First-principles data

transition-state theory on HSE06-D3(BJ)//r2SCAN+rVV10 with a ωB97M-V cluster correction run on amorphous SiO2 with 1.4 free OH per nm², etch step (*O)2SiF2 + HF(g) → (*O)SiF3 + *OH (HF breaking the Si-O back bond, with a neighbouring group of the surface as the proton's relay; once the site has reacted with 1 HF), at the Si that starts bonded to F at 1.58, F at 1.58, O at 1.59 and O at 1.60 Å, whose 1.60 Å bond breaks, 1.45 nm² cell (remark: r2SCAN+rVV10 missed its lab check on barriers; in some methods the barrier is that of a needless saddle; one patch of a glass that a learned potential made; one site of one small amorphous model; other bonds change too; the surface is metastable, as it has a lower form) finished: base-10 logarithm of the first-order rate constant in s⁻¹ for reaction of the adsorbed reactant at 25 °C = -10.9, base-10 logarithm of the first-order rate constant in s⁻¹ for reaction of the adsorbed reactant at 250 °C = -0.7